DFT results

crystal; space group; method; remark; net magnetic moment μ [μB per atom]
Lu₂Cu₃Ga₅; P4̄m2, no. 115; r2SCAN; -; 0.00
Hf₂Mn; Fd3̄m, no. 227; r2SCAN; -; 0.00
Mg₃Ir₂In₂; P6₃/mmc, no. 194; r2SCAN; -; 0.00
Mg₄VN₄; P1̄, no. 2; r²SCAN+rVV10; -; 0.00
Sr₂₄MgIr₇O₄₈; P1̄, no. 2; r2SCAN; the magnetic order is undecided; 0.01
Mn₂FeCo; F4̄3m, no. 216; r2SCAN; the magnetic order is undecided; 1.08
M-samarium tantalate; -; r2SCAN; 4f moments left out; 0.00
MoBe; Cmcm, no. 63; r2SCAN; -; 0.00
Zr₇N₈; P1̄, no. 2; r2SCAN; -; 0.00
AgIn₃As₂Se₂; P4̄m2, no. 115; r2SCAN; -; 0.00
Pr₂CuGa₃; P6/mmm, no. 191; r2SCAN; 4f moments left out; 0.00
ZnNiGeO₄; P4₁22, no. 91; r²SCAN+U; -; 0.00